Formula; Space group; System; Method; Remark; Result
In2Ge2O7; Fd-3m; holes; r2SCAN + SOC; -; "maximum S²σ/τ at 300 K 28 ×10¹⁰ W/(m K² s); maximum S²σ/τ at 600 K 34 ×10¹⁰ W/(m K² s); maximum S²σ/τ at 900 K 33 ×10¹⁰ W/(m K² s)"
Ga2Te5; I4/m; -; r2SCAN + SOC; The undoped crystal's own electrons and holes change the coefficient by 10 μV/K or more up to 10¹⁸ per cm³ at 900 K, and the second set's often at heavier doping and lower temperature too. Those values hang on the gap, and on giving electrons and holes the same relaxation time. r2SCAN usually makes a gap too narrow. HSE06 gives these bands a gap of 1.44 eV; "σ/τ at zero doping and T = 600 K 0.00032 ×10¹⁸ per Ω m s; σ/τ at zero doping and T = 900 K 0.022 ×10¹⁸ per Ω m s"
MgHgSe2; Cm; -; r2SCAN+rVV10; -; "maximum phonon frequency 315 1/cm; zone-center wavenumber νLO of the highest longitudinal mode 315 1/cm; phonon band center 147 1/cm; TD derived from the average phonon frequency 281 K; largest gap in the vibrational density of states (VDOS) 88 1/cm; zero-point energy 27.3 meV atom⁻¹"
K2ZrGe2O7; C2/c; -; r2SCAN; -; "average on-site force constant of K 41 N/m; average on-site force constant of Zr 353 N/m; average on-site force constant of Ge 595 N/m; average on-site force constant of O 245 N/m"